Computed values

MACE-MPA-0 (machine-learned potential) predicts that neutral P on the N site (P(N)) (site 5 of 5) in AlGa₅N₅P (Cm) (36-atom cell, from the pure elements) has a ΔE_f of 1.98 eV.
PBEsol gives the (100) face of CdMgO₄Zn₂ (I-4m2) (6.6 Å film) an ionization energy of 4.57 eV.
PBEsol predicts that neutral Sn on the Mn site (Sn(Mn)) in IrMnSnTi (F-43m) (32-atom cell, from the pure elements) (remark: doubtful) has a ΔE_f of 3.46 eV.
MVS gives Ba2AgAuSb2 (P-6m2) a density of states within about 0.4 eV of the Fermi energy of 0.115 states/eV per atom.
PBEsol predicts that a neutral Sb vacancy (V(Sb)) in AgSbSe₃ (C2/m) (30-atom cell) has a density of states within about 0.4 eV of the Fermi energy of 0.461 states/eV per atom.
r2SCAN gives Sc10Bi5Sb3Te2 (Amm2) an avg. distance from Sb to its 6 NNs of 2.961 Å.
MS1 predicts that the (010) surface of Ba2ThAg2Se5 (C2/m) (4.3 Å film) has an electron affinity (EA) of 2.60 eV.
r2SCAN gives the (100) face of Ba₄BrSbTe₂ (I4/mmm) (13.8 Å film) an ionization energy of 3.38 eV.